First-principles data

Task: estimate the MS0 result for ScGaCu2O4 (P-3m1) (superlattice, 1/1 stacking).
Answer: calculated band gap 1.12 eV

Task: estimate the DFT-HSE06 result for LiZn2GaSe4 (I-42m).
Answer: calculated band gap 2.72 eV

Q: What does DFT-PBEsol give for Ag4Al (Immm) (on the lattice of Mg4Al) (remark: without LO-TO splitting)?
A: The top optical phonon is 65 cm⁻¹.

Task: estimate the DFT-r2SCAN result for EuLiSF (P4/nmm).
Answer: net moment 1.75 μB per atom

Q: What does PET-OMat-S (machine-learned potential) give for Cs2HgSiSe4 (I-42m)?
A: The volume is 34.2 Å³ per atom.

Task: estimate the DFT-PBEsol result for PbF3 (Fm-3m) (keeping the SnF3 lattice).
Answer: lowest optical phonon at the zone centre (negative if imaginary) -95.63 cm⁻¹, mean electronic relative permittivity 3.985, long-wavelength refractive index (mean over directions) 1.996 and birefringence (extraordinary less ordinary index) 0.000

Q: What does DFT-HSE06 give for LaIrZn (P-6m2) (remark: doubtful: it includes the strain energy of another functional's geometry)?
A: The energy of formation is -0.58 eV per atom.

Q: What does DFT-PBEsol give for thallium indium disulfide (TlInS2) (R3m)?
A: The elastic Debye temperature is 222.0 K.

Q: What does DFT-PBEsol give for Zn2AsBr (P-4m2)?
A: The shear modulus (Hill average) is 20.27 GPa, the Young's modulus (Hill average) is 52.97 GPa, the elastic constant C11 is 94.31 GPa, the elastic constant C12 is 21.60 GPa and the elastic constant C13 is 33.62 GPa.

Q: What does DFT-HSE06 give for ordered Cd0.25Zn0.75S0.75Te0.25 (Cm)?
A: The calculated band gap is 1.21 eV.

Q: What does rev-vdW-DF2 give for Lu2HfZrN2O4 (C2) (remark: doubtful: it includes the strain energy of another functional's geometry)?
A: The energy of formation is -2.95 eV per atom.

Task: estimate the DFT-HSE06 result for Ba2Ca2AgAu3Bi4 (Cm) (remark: doubtful: it includes the strain energy of another functional's geometry).
Answer: energy of mixing from BaCaAu2Bi2 and BaCaAg2Bi2 in the P-3m1 structure 3.002 meV/atom

Q: What does PET-OMat-S (machine-learned potential) give for CaPtSn2Si (I4mm)?
A: The bulk modulus is 71 GPa.

Q: What does DFT-HSE06 give for SrPdBi2O6 (R3)?
A: The calculated band gap is 2.19 eV.

Task: estimate the DFT-r2SCAN result for SrCd3In6O12Te (R3m) (remark: doubtful).
Answer: mean electronic relative permittivity 3.983 and long-wavelength refractive index (mean over directions) 1.996

Task: estimate the rVV10 result for TaPdZn2 (P4/mmm).
Answer: calculated band gap 0.00 eV

Q: What does DFT-r2SCAN give for K2AlTlI6 (R3) (remark: doubtful)?
A: The hole mass (harmonic mean over directions) is 1.530 m_e.

Task: estimate the DFT-r2SCAN result for KBa2BiO5 (Immm) (-3% biaxial strain in (010), no Poisson relaxation).
Answer: calculated band gap 2.43 eV

Q: What does DFT-PBEsol give for AgBSe2 (I-42d)?
A: The lowest optical phonon at the zone centre (negative if imaginary) is 22.41 cm⁻¹, the mean electronic relative permittivity is 9.406 and the long-wavelength refractive index (mean over directions) is 3.067.

Q: What does DFT-r2SCAN give for CsKNa2Te2 (P4mm) (+1.2% biaxial strain in the (110) plane)?
A: The calculated smallest direct gap is 2.443 eV.

Q: What does MACE-MPA-0+D3(BJ) (machine-learned potential) give for YHOSe (P21/m) ((001) plane strained biaxially by -4.5%)?
A: The lowest optical phonon at the zone centre (negative if imaginary) is 81.96 cm⁻¹.

Q: What does DFT-PBEsol give for LaAgSb (P-6m2)?
A: The lowest optical phonon at the zone centre (negative if imaginary) is 29.00 cm⁻¹.

Task: estimate the PET-OMAD-S (machine-learned potential) result for D019 Zr3Al.
Answer: lowest optical phonon at the zone centre (negative if imaginary) 81.51 cm⁻¹

Q: What does DFT-HSE06 give for germanium monotelluride (GeTe) (P3m1)?
A: The density of states within about 0.2 eV of the Fermi level is 0.077 states/eV per atom.